First-principles data

CoPtNi [P3m1], neutral cobalt antisite on the platinum site, cell size N_atoms = 27 by PBEsol => average outward breathing displacement of the defect's nearest neighbours -0.038 Å, greatest distance moved by any host atom 0.053 Å
ordered W0.5Mo0.5O3 [P4mm], neutral oxygen-site vacancy (next to 1 Mo), cell size N_atoms = 32 by PBEsol => average outward breathing displacement of the defect's nearest neighbours 0.441 Å, greatest distance moved by any host atom 0.441 Å
K3Ta2NbO9 [P4/mmm], fluorine incorporated on the oxygen sublattice (site 2 of 4), on 1 of 36 sublattice sites by PBEsol => energy of substitution -0.71 eV
Ag4Al3GaO8 [R-3m] by SevenNet-l3i5 (machine-learned potential) => bulk modulus B0 152 GPa
Si3GeSn2 [Imm2], neutral tin-site vacancy (next to 2 Si and 2 Sn), cell size N_atoms = 30 by PBE => average outward breathing displacement of the defect's nearest neighbours -0.446 Å, greatest distance moved by any host atom 0.568 Å
ordered Hf0.5Zr0.5N [P-3m1], neutral nitrogen self-interstitial, cell size N_atoms = 32 by LAK => density of states within about 0.4 eV of the Fermi energy 0.233 states/eV per atom
alpha-quartz beryllium fluoride (0001) [P3121], film thickness 8.7 Å by r²SCAN => calculated min. direct gap 8.030 eV
CuTe2Cl [P21/c], atomically thin sheet, number of layers: 1 by PBE+D3(BJ) => mh* (harmonic average over directions) 0.783 m₀
fcc cobalt, substitutional platinum, on 1 of 27 sublattice sites by r²SCAN => density of states within about 0.4 eV of the Fermi energy 0.779 states/eV per atom, spin polarization P close to the Fermi level -65.27 %, net spin magnetisation per cell 48.81 Bohr magnetons, highest spin moment of any atom 1.922 Bohr magnetons
zinc-blende magnesium selenide (110) [F-43m], film thickness 10.5 Å by PBE => valence band maximum below the vacuum level 6.13 eV
ScAl5N6 [R3], tin incorporated on the scandium sublattice, on 1 of 4 sublattice sites by LDA => length of lattice vector a 5.504 Å, lattice parameter c 14.94 Å, avg. dopant–NN distance (4 neighbors) 2.138 Å, relative change in volume per atom 1.085 %
Ga4Al2As5Sb [Pm], germanium incorporated on the antimony sublattice, on 1 of 4 sublattice sites by PBEsol => length of lattice vector a 7.028 Å, b 4.021 Å, lattice parameter c 9.962 Å, avg. dopant–NN distance (4 neighbors) 2.430 Å, relative change in volume per atom -1.019 %
NaScZn4N4 [P2/m], (100) surface, 5.8 Å film by PBEsol => electron affinity χ 2.93 eV
C16 Zr2Ni [I4/mcm], (101) surface, 10.0 Å film by LDA (remark: doubtful: it includes the strain energy of another functional's geometry) => surface energy γ 2.10 J/m^2
InGa2NAs2 [P3m1], neutral In-on-Ga antisite (next to 4 As), 24-atom cell, from the pure elements by MACE-MPA-0 (machine-learned potential) => E_f 0.64 eV
zinc-blende Si0.5Ge0.5 by GFN1-xTB (tight binding) => calculated largest energy gap near the Fermi level 0.341 eV, calculated ε(lowest unoccupied) − ε(highest occupied) 0.341 eV [lab value: Si0.5Ge0.5 (alloy, amorphous): optical gap 1.43 eV (film, hydrogenated a-Si,Ge:H, about 50 at.% Ge, magnetron sputtered, Tauc plot)]
ordered Hf0.5Zr0.5O2 [Pc] by PBE => ΔHf -3.49 eV/atom
BiSbI6 [P312] by GLLB-SC => me* 0.39 m₀
WMoAl10 [P312], neutral Al vacancy (site 2 of 5), 36-atom cell by PBE => density of states within about 0.4 eV of the Fermi energy 0.282 states/eV per atom
ordered Sb2S1.5Se1.5 [Pmc21], atomically thin sheet, number of layers: 1 by PBE+D3(BJ) => mean nearest-neighbour (NN) spacing 2.572 Å, out-of-plane distance between the outermost atoms 6.779 Å, length of lattice vector a 3.895 Å, b 9.334 Å
Y2ScAlN4 [R-3m], carbon incorporated on the nitrogen sublattice (next to 3 Al and 3 Y), on 1 of 16 sublattice sites by B3LYP => calculated largest energy gap near the Fermi level 1.210 eV, calculated ε(lowest unoccupied) − ε(highest occupied) 1.210 eV, net spin magnetisation per cell 1 Bohr magnetons, highest spin moment of any atom 0.431 Bohr magnetons
Mg4Zn4TeSe7 [Pm] by PBE => mean interatomic distance between selenium and its 4 nearest neighbouring atoms 2.552 Å, mean interatomic distance between tellurium and its 4 nearest neighbouring atoms 2.695 Å
δ-Pd2Al3 (0001) [P-3m1], film thickness 5.2 Å by SevenNet-0 (machine-learned potential) => surface energy γ 1.24 J/m^2
ZrSiC2 [P3m1], phosphorus incorporated on the carbon sublattice (site 6 of 6), on 1 of 18 sublattice sites by RPBE (remark: doubtful: the moment doesn't fit the electron count, so bands are partly filled on this k-mesh) => net spin magnetisation per cell 0.750 Bohr magnetons, highest spin moment of any atom 0.254 Bohr magnetons
WC-type VN [P-6m2], (11-20) surface, 4.1 Å film by PBE => surface energy γ 3.20 J/m^2
Y2ScAlO6 [P-6m2] by MACE-MPA-0 (machine-learned potential) (remark: without LO-TO splitting) => highest phonon wavenumber at q = 0 (without LO–TO splitting) 812 cm⁻¹
In3AsSb2 [I-4m2], neutral antimony self-interstitial, 30-atom supercell, elemental reference states by PBEsol => E_f 1.98 eV
ordered In0.25Ga0.75S, atomically thin sheet by PBE (remark: doubtful) => valence band maximum below the vacuum level 6.14 eV
Sn4S7Se [R3m], Cl substituting for S (site 2 of 3), 1 in 14 by PET-OMat-S (machine-learned potential) => energy of substitution -0.66 eV
half-Heusler ZrCoBi, neutral bismuth antisite on the cobalt site, cell size N_atoms = 24 by r²SCAN (remark: doubtful: the moment doesn't fit the electron count, so bands are partly filled on this k-mesh) => net spin magnetisation per cell 1.378 Bohr magnetons, highest spin moment of any atom 0.172 Bohr magnetons
HfSnSi2O8 [I-4m2], neutral O vacancy (3-fold site), 36-atom cell, from the pure elements by MS2 (remark: doubtful: it includes the strain energy of another functional's geometry) => E_f 5.51 eV
Sc2Sb2SeTe5 (010) [Cm], film thickness 6.0 Å by HSE06 => calculated bandgap 0.94 eV